Simulation summary

Compound, Case, Method, Remark, Result
exchange reaction CoCl2(g) + SiH2Cl2(g) → CoHCl(g) + SiHCl3(g), -, ωB97X-D3(BJ), -, entropy of reaction at 298 K and 1 bar 0.4 J/(mol K); change in zero-point energy on reaction -5.6 kJ/mol
gaseous InMe2(SiCl3), name: dimethyl(trichlorosilyl)indium, binary-encounter-Bethe (BEB) theory on Hartree-Fock orbitals with an ωB97M-V threshold, this method missed its lab check, maximum total ionisation cross section by electron impact 21.5 Å²